formula  system  functional  remark  result
gaseous ZnEt2(OH2)  name: aquadiethylzinc  binary-encounter-Bethe (BEB) theory on G0W0 levels//ωB97X-D3(BJ)  not checked against measurements  total electron-impact ionization cross section at 10 eV 0.318 Å²; total electron-impact ionization cross section at 12 eV 0.925 Å²; total electron-impact ionization cross section at 15 eV 2.80 Å²; total electron-impact ionization cross section at 20 eV 6.57 Å²; total electron-impact ionization cross section at 30 eV 12.2 Å²; total electron-impact ionization cross section at 50 eV 16.9 Å²
h-BN  boron antisite on the nitrogen site paired with a nitrogen antisite on the boron site, at the measured lattice, charge 0, atom: B with 2 N at 1.41 to 1.45 Å and 1 B at 1.67 Å, 1.6 Å from the defect  r2SCAN ΔSCF  such values missed their lab check, which had only other elements  binding-energy shift of the B 1s photoemission peak from its position in the defect-free material -1.38 eV; B 1s BE shift due to initial-state effects, relative to the perfect lattice -1.07 eV; final-state contribution to the B 1s core-level shift relative to the perfect crystal -0.31 eV